DFT results

Calculations on rhombohedral SrNi$_{4}$O$_{8}$ (#166) with DFT (r2SCAN) yield a density of electronic states g(E) within roughly 0.4 eV on either side of the Fermi level of 0.354 states/eV per atom, a spin polarization P close to the Fermi level of 12.97 % and a largest single-site spin moment (m$_{max}$) of 1.671 Bohr magnetons.

With DFT-PBEsol, we obtain for a neutral Cu-on-Ti antisite in HfTiCu2Ge4 (P4mm) (32-atom cell) a density of electronic states g(E) within roughly 0.4 eV on either side of the Fermi level of 0.382 states/eV per atom.